crystal; symmetry; system; functional; HSE06 exfoliation energy E_exf with TS dispersion correction [meV/Å^2]
BiAsO3; Pna21; scheme: MBD-FI, parts: layers; HSE06+TS (on r2SCAN+D4's structures); 20.5